Computed values

| compound | symmetry | case | experiment | method | result |
|---|---|---|---|---|---|
| CaBr2 | - | ultrathin sheet | - | r2SCAN | unit-cell parameter a 4.258 Å; vertical height h between the lowest and highest atoms 3.118 Å |
| NaBH4 | P42/nmc | (001) surface, 11.6 Å film | - | HSE06 | theoretical band gap Eg 6.92 eV |
| Ag2In | R-3m | (11-20) face, film thickness 4.7 Å | - | PBE | average nearest-neighbor distance 2.852 Å; z_max − z_min of the slab's atomic positions 3.950 Å; shortest interatomic contact 2.778 Å |
| TiSiO4 | P2/c | N_{O} (next to 2 Si and 1 Ti), x_N = 4.17% | - | PBEsol | unit-cell parameter a 5.140 Å; cell length b 5.146 Å; lattice constant c 5.235 Å; mean distance between the dopant and its 3 nearest neighbours 1.916 Å; volume change per atom 1.426 % |
| Ba2SnTiO6 | Amm2 | neutral V_{O} (next to 1 Sn and 1 Ti), 30-site supercell | - | r2SCAN | theoretical largest gap near EF 1.421 eV; theoretical HOMO-LUMO gap 1.421 eV |
| orthorhombic SiSe2 | - | neutral V_{Se}, (100)-oriented, in-plane biaxial strain of +1.5%, supercell size 36 atoms | undoped SiSe2 (phase not stated): band gap = 2.4 eV | PBE0@PBE | theoretical largest gap near EF 3.142 eV; theoretical HOMO-LUMO gap 3.142 eV |
| MgGaN | P4/nmm | - | - | PBEsol | unit-cell parameter a 3.167 Å; lattice constant c 7.451 Å; density 4.801 g cm⁻³; average nearest-neighbor distance 1.952 Å; shortest interatomic contact 1.857 Å |
| chalcopyrite ZnGeP2 | I-42d | - | formation enthalpy = -96.7 kJ/mol | MACE-MPA-0 (machine-learned potential) | ΔHf -0.22 eV atom⁻¹ |
| RuPt | Pmn21 | (100) face, film thickness 5.4 Å | - | PBEsol | vacuum work function 5.01 eV |
| GaBi | P4/nmm | (100) face, film thickness 9.3 Å | - | BLYP | N(E) within ~0.2 eV of EF 0.446 states/eV per atom |
| GeSi2N4 | Pm | C_{N} (site 3 of 8), x_C = 6.25% | - | LDA | theoretical largest gap near EF 2.470 eV; theoretical HOMO-LUMO gap 0.094 eV |
| La2O2Te | I4/mmm | (101) face, film thickness 11.8 Å | - | PBE | average nearest-neighbor distance 2.534 Å; z_max − z_min of the slab's atomic positions 10.14 Å; shortest interatomic contact 2.243 Å |